Calculated properties

PBEsol predicts that IrCu (space group P-6m2) has an average DOS within approximately ±0.2 eV of the Fermi level of 1.168 states/eV per atom, an average band velocity magnitude at E_F of 3.013 10⁵ m/s, a G_VRH of 98.14 GPa, a Young's modulus E in the Hill approximation of 262.3 GPa, an elastic constant C11 of 475.6 GPa and an elastic constant C12 of 220.5 GPa.